We ran r2SCAN on tetragonal GdZnAsO (100) (space group P4/nmm) (7.9 Å thin film) and found that its largest single-site spin moment (m_max) is 6.914 μB.
We ran HSE06 on the neutral copper interstitial (Cu_i) in orthorhombic CdZn7Se2Te6 (space group Pmm2) (32-atom supercell, referenced to the pure elements) (remark: doubtful: it includes the strain energy of another functional's geometry) and found that its formation energy is 2.4 eV.
We ran PBEsol on tetragonal PtIn5 (110) (space group I4/mcm) (10.5 Å thin film) and found that its γ_surf is 0.7 J m⁻².
We ran HSE06 on hexagonal Mg4Rh2SnGe (11-20) (space group P-6m2) (6.6 Å thin film) and found that its workfunction is 4.1 eV.
We ran optB86b-vdW on a (001) surface slab of TiNiCu2 (t_film ≈ 10 Å, surface ∥ parent {001}_tet, Al replacing the outermost Cu) and found that its workfunction is 3.4 eV.
When trigonal CdGa2HfO6 (11-20) (space group P-3m1) (5.1 Å thin film) is calculated with PBEsol, the E_vac − E_VBM is 5.9 eV.
When monoclinic CaYO2Cl (010) (space group C2/m) (3.9 Å thin film) is calculated with HISS, the theoretical band gap is 5.5 eV.
When zinc at the palladium position (ZnPd) in cubic Y2Pd6B (space group Fm-3m) (1/24 substitution) is calculated with BEEF-vdW (remark: doubtful: it includes the strain energy of another functional's geometry), the substitution energy is 1.3 eV.
We ran r2SCAN+SOC on Hf4RuRh3 (space group I4/mmm) (remark: doubtful: it includes the strain energy of another functional's geometry) and found that its ΔEf is -0.9 eV atom⁻¹.
When zinc at the copper position (ZnCu) (next to 8 Cu) in β1-Cu3Al (space group Fm-3m) (1/24 substitution) is calculated with BEEF-vdW (remark: doubtful: the k-mesh, or the interpolation on it, may be too coarse), the DOS near EF (about ±0.4 eV) is 0.269 states/eV per atom.
When zirconium at the titanium position (ZrTi) (14-fold site) in trigonal HfTi3Al2 (space group P-3m1) (5.56% Zr-doped) is calculated with SOGGA, the DOS near EF (about ±0.4 eV) is 0.977 states/eV per atom.
When gallium at the zirconium position (GaZr) in rhombohedral Zr3O (space group R-3c) (1/24 substitution) is calculated with r2SCAN, the unit cell dimension a is 5.644 Å, the unit-cell edge length c is 15.54 Å, the average distance from the impurity site to the 2 nearest atoms is 2.681 Å and the volume change per atom is -0.570 %.
We ran r2SCAN on a neutral iridium-on-rhodium antisite defect (IrRh) in tetragonal FeIrRhPd (space group P4mm) (32-atom supercell, referenced to the pure elements) (remark: doubtful) and found that its formation energy is 0.1 eV.
We ran TASK on bismuth at the selenium position (BiSe) (site 2 of 4) in monoclinic SiSe2 (space group P21/c) (1/16 substitution) (remark: doubtful) and found that its theoretical widest DOS gap near the Fermi level EF is 1.476 eV. When undoped SiSe2 (phase not stated) is measured, the band gap is 2.4 eV.
When orthorhombic BeHgS2 (010) (space group Pmn21) (15.3 Å thin film) is calculated with r2SCAN, the theoretical band gap is 1.5 eV.
When full-Heusler HfNi2Sn (110) (11.0 Å thin film) is calculated with PBEsol, the γ_surf is 1.7 J m⁻².
When monoclinic Ni7PtAl4 (space group Pm) is calculated with TM, the DOS near EF (about ±0.4 eV) is 0.599 states/eV per atom.
When hexagonal Y3Rh2NiIn3 (10-10) (space group P-62m) (19.3 Å thin film) is calculated with PBEsol, the theoretical band gap is 0.0 eV.
We ran PBEsol on Ag substituting for Pb (3-fold site) in Pb3O4 (space group P42/mbc) (1 in 12) and found that its substitution energy is 3.0 eV.
We ran PET-OMat-S (machine-learned potential) on germanium at the phosphorus position (GeP) in alpha-BaHfP2O8 (1/6 substitution) and found that its substitution energy is 4.3 eV.
We ran r2SCAN+SOC on rhombohedral BaIrGa2 (space group R-3m) and found that its DOS near EF (about ±0.2 eV) is 0.628 states/eV per atom and its mean Fermi velocity ⟨vF⟩ is 5.141 10⁵ m/s.
We ran r2SCAN on a sheet of HfSn2S6 (space group C2/m) (1 layer) (remark: doubtful: it includes the strain energy of another functional's geometry) and found that its ΔEf is -0.9 eV atom⁻¹.
When a neutral Sc vacancy in Sr2ScPt4Zn3 (space group P-4m2) (40-atom cell) is calculated with HISS, the DOS near EF (about ±0.4 eV) is 0.299 states/eV per atom.
We ran r2SCAN on cubic Cs2KRhCl6 (110) (space group Fm-3m) (11.2 Å thin film) and found that its CBM depth below vacuum is 4.2 eV.
When orthorhombic Co5Ag3 (space group Cmmm) is calculated with PBEsol, the cell volume per atom is 13 A^3/atom.
When a neutral sulfur-on-lead antisite defect (SPb) (next to 5 S and 1 Se) in orthorhombic Pb4S3Se (space group Fmm2) (32-atom supercell, referenced to the pure elements) is calculated with HSE06 (remark: doubtful: it includes the strain energy of another functional's geometry), the formation energy is 3.3 eV.
We ran PET-MAD-S 1.6 (machine-learned potential) on bismuth at the silicon position (Bi_Si) (next to 1 Mo, 5 Si, 2 V and 2 W) in monoclinic V2WMoSi8 (space group P2/m) (1/16 substitution) and found that its substitution energy is 4.0 eV.
When a neutral Ta vacancy (site 2 of 2) in Ta5Nb3C8 (space group P4/mmm) (32-atom cell) is calculated with HSE06, the DOS near EF (about ±0.4 eV) is 0.262 states/eV per atom.
We ran EV93 on aluminum at the platinum position (AlPt) (next to 6 Se) in a sheet of Pt2SSe3 (1/12 substitution) (remark: doubtful) and found that its workfunction is 5.6 eV.
We ran N12 on tetragonal Co2Pt (001) (space group I41/amd) (21.9 Å thin film) (remark: doubtful: it includes the strain energy of another functional's geometry) and found that its γ_surf is 2.2 J m⁻².
When germanium at the gallium position (GeGa) (8-fold site) in triclinic SrLaGa2 (space group P-1) (1/16 substitution) is calculated with r2SCAN, the substitution energy is -0.7 eV.
We ran r2SCAN on a neutral scandium vacancy (VSc) (site 1 of 2) in orthorhombic Y2Sc3In3N8 (space group Cmm2) (32-site supercell) and found that its total spin magnetic moment of the cell is 2.954 μB and its largest single-site spin moment (m_max) is 0.413 μB.